triclinic CaMn2O4 (#2) was studied in r2SCAN+U, where its conduction-band effective mass at 9° from [1−10] equals 0.70 m₀, its electron effective mass m_e* at 7° from c equals 2.4 m₀ and its conduction-band effective mass at 30° from [11−1] equals 9.5 m₀.

C16H14BrNO4 (P21) was studied in r2SCAN+rVV10 shifted to the HSE06 gap, where its direct absorption edge (α = 1 μm⁻¹) equals 4.82 eV, its calculated optical absorption onset relative to E_g equals 0.03 eV, its direct absorption edge (α = 10 μm⁻¹) equals 5.50 eV, its α_direct at λ = 589 nm equals 0.00 per μm and its ideal solar conversion efficiency of a 0.5 micron thick PV cell without phonon-assisted absorption equals 0.0 %.

Within r²SCAN, V3Cu2 (I4/mmm) is found to have a L* of 80, a CIELAB red-green coordinate a* of 1, a b* value of 0.00 and a metric chroma C*_ab of 1.

orthorhombic RbBi(SCN)4 (#18) was studied in r²SCAN, where its enthalpy of formation equals -0.02 eV atom⁻¹.

Within HSE06, Sc2HfTiN4 (P2/m) is found to have a calculated band gap of 0.00 eV.

orthorhombic Cs2Pd3S4 (#69) was studied in r2SCAN+rVV10, where its shear modulus μ equals 13.4 GPa, its Young's modulus of elasticity equals 34.9 GPa, its Poisson's ratio σ equals 0.30, its ρ equals 5.08 g/cc, its bulk modulus equals 26.0 GPa and its universal anisotropy factor A_U equals 0.86. In experiments on Cs2Pd3S4 (C2/m), the density is 5.07 g/cm³ (X-ray).

Within r2SCAN+rVV10, triclinic C10H5ClO3 (#2) is found to have an effective hole mass m_h parallel to [110] of 2.7 m₀.

Within r2SCAN + SOC, monoclinic Li5BiO5 (#12) is found to have a r2SCAN gap with SOC of 2.16 eV.